First-principles data

Formula & System & Theory & Remark & Result \\
\hline
amorphous InGaZnO4 of low density (4.75 g/cm³) & In atom (with a share of the trapped electrons; neighbours O at 2.16, 2.34 and 2.46 Å; nearest metal Zn at 2.99 Å; 2.49 Å from the defect) at interstitial H (charge -1; as a hydroxyl; nearest metals Ga at 2.4 Å, In at 2.5 Å, In at 2.6 Å, In at 2.8 Å and Ga at 3.0 Å) & LAK on r2SCAN geometries & such values missed their lab check, which had only other elements; a learned potential made the glass; it may ionize in a larger cell; metals trap two of the electrons, and in HSE06 such forms are almost never as stable as charge +1 & quadrupole coupling C_Q of ¹¹⁵In -325 MHz; field-gradient asymmetry η 0.34 \\
a-In–Ga–Zn–O with cation ratio In:Ga:Zn = 3:1:2 & In atom (bonded to 5 O; 2.64 Å from the defect) at an O vacancy holding one H (charge +1; as H on metal; the missing O was bonded to 3 In; nearest metals In at 2.1 Å, In at 2.2 Å, In at 2.6 Å, Zn at 3.3 Å and Zn at 3.5 Å) & DFT (r2SCAN) & such values missed their lab check, which had only other elements; a learned potential made the glass & quadrupole coupling C_Q of ¹¹⁵In -192 MHz; field-gradient asymmetry η 0.81 \\
a-In–Ga–Zn–O with cation ratio In:Ga:Zn = 3:1:1 & In atom (bonded to 5 O; 3.61 Å from the defect) at an O vacancy (charge +2; the missing O was bonded to 1 In and 2 Ga; nearest metals Ga at 2.0 Å, In at 2.1 Å, Ga at 2.3 Å, Zn at 2.7 Å and In at 3.4 Å) & LAK on r2SCAN geometries & such values missed their lab check, which had only other elements; a learned potential made the glass & quadrupole coupling C_Q of ¹¹⁵In -304 MHz \\
a-In–Ga–Zn–O with cation ratio In:Ga:Zn = 2:1:2 & In atom (bonded to 6 O; 3.56 Å from the defect) at an O vacancy (charge 0; the missing O was bonded to 1 In, 1 Ga and 2 Zn; nearest metals Zn at 1.6 Å, Ga at 1.8 Å, Zn at 1.8 Å, In at 2.9 Å and Zn at 3.4 Å) & DFT (r2SCAN) & such values missed their lab check, which had only other elements; a learned potential made the glass & quadrupole coupling C_Q of ¹¹⁵In 164 MHz; field-gradient asymmetry η 0.58 \\
amorphous indium-gallium oxide (1:1 In:Ga) & In atom (bonded to 6 O at 2.13 to 2.58 Å), pristine, quenched model 3 & HSE06 on r2SCAN geometries & such values missed their lab check, which had only other elements; a learned potential made the glass & quadrupole coupling C_Q of ¹¹⁵In 266 MHz \\
amorphous form of In₂O₃ & In atom (bonded to 5 O at 2.01 to 2.26 Å), pristine, quenched model 3 & DFT (r2SCAN) & such values missed their lab check, which had only other elements; a learned potential made the glass & quadrupole coupling C_Q of ¹¹⁵In -242 MHz; field-gradient asymmetry η 0.50 \\
amorphous In-Ga-Zn oxide (In:Ga:Zn = 5:1:3) & In atom (bonded to 5 O; to 6 O without the defect; 2.47 Å from the defect) at an O vacancy (charge +2; the missing O was bonded to 2 In and 1 Zn; nearest metals Zn at 2.0 Å, In at 2.4 Å, In at 2.5 Å, In at 3.4 Å and In at 3.5 Å) & DFT (r2SCAN) & such values missed their lab check, which had only other elements; a learned potential made the glass & quadrupole coupling C_Q of ¹¹⁵In 302 MHz; field-gradient asymmetry η 0.28 \\
a-In–Ga–Zn–O with cation ratio In:Ga:Zn = 10:1:1 & In atom (bonded to 5 O and 1 H; to 5 O without the defect; 1.90 Å from the defect) at interstitial H (charge -1; as H on metal; nearest metals In at 1.8 Å, In at 1.9 Å, Ga at 3.1 Å, Ga at 3.3 Å and In at 3.3 Å) & DFT (r2SCAN) & such values missed their lab check, which had only other elements; a learned potential made the glass; usually not the lowest form at this charge; includes a lasting rearrangement of the glass & quadrupole coupling C_Q of ¹¹⁵In 144 MHz; field-gradient asymmetry η 0.40 \\
amorphous indium-gallium oxide (3:1 In:Ga) & In atom (bonded to 6 O; to 5 O without the defect; 2.64 Å from the defect) at an O vacancy (charge +2; the missing O was bonded to 3 In; nearest metals In at 2.3 Å, In at 2.5 Å, In at 2.6 Å, In at 2.6 Å and Ga at 3.5 Å) & DFT (r2SCAN) & such values missed their lab check, which had only other elements; a learned potential made the glass & quadrupole coupling C_Q of ¹¹⁵In 116 MHz; field-gradient asymmetry η 0.35 \\
a-In–Ga–Zn–O with cation ratio In:Ga:Zn = 2:2:1 & In atom (bonded to 5 O at 1.97 to 2.65 Å), pristine, quenched model 7 & HSE06 on r2SCAN geometries & such values missed their lab check, which had only other elements; a learned potential made the glass & quadrupole coupling C_Q of ¹¹⁵In -380 MHz \\
a-In–Ga–Zn–O with cation ratio In:Ga:Zn = 1:1:2 & In atom (bonded to 6 O; 3.88 Å from the defect) at interstitial H (charge -1; as a hydroxyl; nearest metals Zn at 2.3 Å, Zn at 2.5 Å, Zn at 2.6 Å, In at 2.9 Å and Zn at 2.9 Å) & DFT (r2SCAN) & such values missed their lab check, which had only other elements; a learned potential made the glass; it may ionize in a larger cell; metals trap two of the electrons, and in HSE06 such forms are almost never as stable as charge +1; includes a lasting rearrangement of the glass & quadrupole coupling C_Q of ¹¹⁵In -177 MHz; field-gradient asymmetry η 0.71 \\
amorphous indium-zinc oxide (1:3 In:Zn) & In atom (bonded to 6 O at 2.07 to 2.25 Å), pristine, quenched model 1 & DFT (r2SCAN) & such values missed their lab check, which had only other elements; a learned potential made the glass & quadrupole coupling C_Q of ¹¹⁵In -212 MHz; field-gradient asymmetry η 0.82 \\
amorphous indium-gallium oxide (1:2 In:Ga) & In atom (bonded to 5 O at 2.06 to 2.24 Å), pristine, quenched model 2 & HSE06 on r2SCAN geometries & such values missed their lab check, which had only other elements; a learned potential made the glass & quadrupole coupling C_Q of ¹¹⁵In 122 MHz \\
a-In–Ga–Zn–O with cation ratio In:Ga:Zn = 1:3:2 & In atom (neighbours O at 2.05, 2.06 and 2.21 Å; H at 1.73 Å; nearest metal Ga at 3.05 Å; 1.73 Å from the defect) at interstitial H (charge -1; as H on metal; nearest metals In at 1.7 Å, Zn at 1.9 Å, Ga at 2.3 Å, Ga at 2.9 Å and In at 3.3 Å) & LAK on r2SCAN geometries & such values missed their lab check, which had only other elements; a learned potential made the glass; usually not the lowest form at this charge & quadrupole coupling C_Q of ¹¹⁵In 377 MHz; field-gradient asymmetry η 0.86 \\
a-In–Ga–Zn–O with cation ratio In:Ga:Zn = 2:1:1 & In atom (bonded to 5 O; 2.63 Å from the defect) at interstitial H (charge -1; as H on metal; nearest metals Zn at 1.6 Å, Zn at 1.7 Å, In at 2.6 Å, Ga at 2.9 Å and Zn at 3.2 Å) & LAK on r2SCAN geometries & such values missed their lab check, which had only other elements; a learned potential made the glass; usually not the lowest form at this charge; includes a lasting rearrangement of the glass & quadrupole coupling C_Q of ¹¹⁵In 331 MHz \\
amorphous In-Ga-Zn oxide (In:Ga:Zn = 3:2:1) & In atom (bonded to 5 O; 2.54 Å from the defect) at interstitial H (charge -1; as a hydroxyl; nearest metals Zn at 2.3 Å, In at 2.5 Å, Ga at 2.6 Å, In at 2.8 Å and In at 3.4 Å) & HSE06 on r2SCAN geometries & such values missed their lab check, which had only other elements; a learned potential made the glass; it may ionize in a larger cell; metals trap two of the electrons, and in HSE06 such forms are almost never as stable as charge +1 & quadrupole coupling C_Q of ¹¹⁵In -142 MHz \\